DFT results

When MgHf2Ni9 (space group R-3m) is calculated with DFT (r2SCAN), the volume is 12.3 Å³ per atom.
We ran r²SCAN+U+rVV10 on CaCu2O4 (space group I41/amd) and found that its volume is 12.6 Å³ per atom.
We ran r²SCAN+rVV10 on SrCdO2 (space group R-3m) and found that its volume is 14.7 Å³ per atom.
When Hf2CoAl8 (space group P4/mmm) is calculated with DFT (r2SCAN), the volume is 16.1 Å³ per atom.